α-cristobalite SiO2(101) with 4.9 single silanols per nm², band of the antisymmetric N-C stretch of CH3 bonded to N (the higher in wavenumber of 2 such; one mode per cell) at the reacting site after the step O-H* + SiMe2(NMe2)2 → O-SiMe(NMe2)2* + CH4, 1.6 nm² cell by PBEsol (remark: not checked against measurements; the product may have lower forms; rough, from few k-points) -> infrared intensity (per cell, summed over both in-plane directions) 41 km/mol
H-terminated Si(110) (apart from the reaction site), band of the rock of CH3 bonded to Ge (2 modes per cell) at the reacting site before the step CH3* + H* → CH4(g) (at two bonded surface atoms (Ge-CH3 and Ge-H)), 1.3 nm² cell by r2SCAN+rVV10 (remark: not checked against measurements) -> infrared intensity (per cell, field normal to the surface) 0.1 km/mol